First-principles data

Calculations on the etch step (*O)SiF3 + CH3F(g) → *OCH3 + SiF4(g) (CH3F breaking the last Si-O back bond; once the site has reacted with 1 HF) on a-SiO2 surface at a coverage of 4.1 F nm⁻² (initial coordination shell of the reacting Si: 3 F at 1.56, 1.57 and 1.57 Å plus 1 O at 1.61 Å, scissile bond 1.61 Å, supercell area 1.45 nm²) with transition-state theory on RPBE//r²SCAN+rVV10 (remark: r2SCAN+rVV10 missed its lab check on barriers; one patch of a glass that a learned potential made; one site of one small amorphous model; the surface is metastable, as it has a lower form) yield a log10(r/s⁻¹) for barrier crossing per vacant site from the gas at 1 Torr and 25 °C of -47.5, a log10(r/s⁻¹) for barrier crossing per vacant site from the gas at 1 Torr and 250 °C of -26.5 and a log10(r/s⁻¹) for barrier crossing per vacant site from the gas at 1 Torr and 600 °C of -15.1.

With transition-state theory on rev-vdW-DF2//r²SCAN+rVV10, we obtain for the reaction H2O(g) → OH* + H* (dissociative adsorption) at the two atoms of one dimer (bare Si and bare Si) on otherwise hydrogen-covered silicon (001)-(2×1) surface (cell cross-section 2.36 nm² parallel to the surface) (remark: r2SCAN+rVV10 missed its lab check on barriers) a log10(rate/s⁻¹) per free site from the gas at 1 Torr, 800 °C of 4.6, a log10(rate/s⁻¹) per free site from the gas at 1 Torr, 1000 °C of 4.3, a log k (base 10, s⁻¹) referenced to the adsorbed state, T = 400 °C of 11.8, a log k (base 10, s⁻¹) referenced to the adsorbed state, T = 600 °C of 12.0, a log k (base 10, s⁻¹) referenced to the adsorbed state, T = 800 °C of 12.1 and a log k (base 10, s⁻¹) referenced to the adsorbed state, T = 1000 °C of 12.1.